First-principles data

| compound | case | method | remark | overall energy barrier (largest increase from any state to a subsequent one, including desorption) [eV] |
|---|---|---|---|---|
| α-quartz SiO2(10-10) with 7.6 vicinal silanols per nm² | etch step (*O)2SiF2 + HF(g) + NH3(g) → (*O)SiF3 + *OH + NH3(g) (HF breaking the Si-O back bond, with NH3 as the proton's relay; once the site has reacted with 1 HF), 1.31 nm² cell | HSE06-D3(BJ)//r2SCAN+rVV10 | r2SCAN+rVV10 missed its lab check on barriers; a better way to the gas may need less; a lower path may exist; a proton is already shared or passed in the adsorbed state | 1.65 |